Computed values

Task: estimate the r2SCAN+rVV10 result for the band of the antisymmetric C-H stretch of CH3 bonded to N (the lower in wavenumber of 2 such; 5 modes per cell) at the reacting site after the step B-O-H* + Hf(NMe2)4 → B-O-Hf(NMe2)3* + HNMe2 (earlier: BCl3 binds at O-H and loses Cl as HCl, then H2O replaces the grafted group's Cl with OH, releasing HCl (twice)) on α-cristobalite SiO2(101) with 4.9 single silanols per nm² (1.6 nm² cell) (remark: such values missed their lab check in r2SCAN+rVV10; the product may have lower forms).
Answer: intensity-weighted average harmonic wavenumber 2988 1/cm, Morse estimate of the anharmonic vibrational wave number 2859 1/cm and harmonic frequency with H replaced by D 2211 1/cm